compound & symmetry & functional & result \\
\hline
orthorhombic Hf₂ZrO₆ & Pbcn, orthorhombic & HSE06 & volume 12.3 Å³/atom \\
rhombohedral Sc₃AlO₆ & R-3, rhombohedral & DD-RSH-CAM & calculated band gap 7.97 eV \\
hexagonal Zr₂Nb₂C₃As & P6₃/mmc, hexagonal & r2SCAN & formation energy -0.87 eV/atom \\
scheelite-type TlReO₄ & - & HSE06 & calculated least direct gap 4.12 eV; calculated band gap with spin-orbit coupling 3.98 eV \\
KAcO2 & R-3m & PBEsol, at the ground state's structure & estimated depth of Ce³⁺'s 5d level below the conduction band -0.21 eV \\
tetragonal GeVO₄ & I4₁md, tetragonal & r²SCAN+U & density 5.43 g/cm³; energy above competing phases -3 meV/atom \\
HfTiO4 & P21/c & r2SCAN & shear modulus 99 GPa; Young's modulus 259 GPa \\
(11-23)-oriented rhombohedral Ta₄MnAl₇ surface & R-3m, rhombohedral & r2SCAN & work function 4.33 eV \\
orthorhombic NiAl₂GeO₆ & Pna2₁, orthorhombic & r²SCAN+U & volume 9.5 Å³/atom \\
monoclinic BaBi₂O₄ & C2/c, monoclinic & r²SCAN+U & formation energy -1.89 eV/atom \\
(10-11)-oriented rhombohedral Pt₃Te₈ surface & R-3, rhombohedral & r²SCAN+rVV10 & work function 4.71 eV \\
rhombohedral Ir₂Si₃Te₃ & R-3, rhombohedral & r²SCAN+rVV10 & magnetic moment 0.00 μB/atom \\